First-principles data

When Fe2Ni2O in Cmmm (+1.5% uniaxial strain along [001], other dimensions held) is calculated with GGA-PBEsol, the electronic density of states near the Fermi level (within about 0.2 eV) is 0.711 states/eV per atom, the spin polarization P close to the Fermi level is -57.40 %, the highest spin magnetic moment among all atomic sites is 2.926 μ_B, the E(ε) − E(0) is 1.624 meV/atom and the uniaxial normal stress (compression negative) is 4.175 GPa.

We ran GGA-PBE on AuInSn$_{3}$ in No. 9 (-1% uniaxial strain along [001]) and found that its electronic density of states near the Fermi level (within about 0.2 eV) is 0.406 states/eV per atom, its E(ε) − E(0) is 0.433 meV/atom and its uniaxial normal stress (compression negative) is -0.482 GPa.

When Ti$_{3}$NiSi$_{4}$ in No. 6 (-0.75% uniaxial strain along [001]) is calculated with GGA-PBE, the electronic density of states near the Fermi level (within about 0.2 eV) is 0.535 states/eV per atom, the E(ε) − E(0) is 0.077 meV/atom and the uniaxial normal stress (compression negative) is -0.274 GPa.

We ran rSCAN on Zr$_{2}$TaNbSi$_{4}$ in No. 10 and found that its electronic density of states near the Fermi level (within about 0.2 eV) is 0.560 states/eV per atom.

We ran revPBE on face-centered cubic Pd and found that its electronic density of states near the Fermi level (within about 0.2 eV) is 2.244 states/eV per atom and its mean carrier speed at the Fermi energy is 2.744 10⁵ m/s.

When ZrN in P63/mmc (+1.5% uniaxial strain along [11-20]) is calculated with GGA-PBEsol, the electronic density of states near the Fermi level (within about 0.2 eV) is 0.254 states/eV per atom.

We ran GGA-PBEsol on Pt$_{3}$PdGeSi$_{3}$ in No. 6 (-3.6% uniaxial strain along [010], other dimensions held) and found that its electronic density of states near the Fermi level (within about 0.2 eV) is 0.239 states/eV per atom, its E(ε) − E(0) is 15.69 meV/atom and its uniaxial normal stress (compression negative) is -9.286 GPa.

We ran r2SCAN meta-GGA on MgAl in No. 10 and found that its electronic density of states near the Fermi level (within about 0.2 eV) is 0.423 states/eV per atom.